formula; space group; system; theory; result
monoclinic HfO2; P21/c; Ta on Hf's site next to interstitial N, charge 0, at a 3-fold site of O, C1 symmetry; RPBE at r2SCAN's lattice; nitrogen–oxygen bond distance in the defect center 1.500 Å
alpha-quartz O2Si; -; Hf-N pair (Hf_Si–N_O), charge state +2, C1 symmetry; DFT-r2SCAN; "nitrogen–oxygen bond distance in the defect center 1.329 Å; net integrated spin magnetization 1 μB"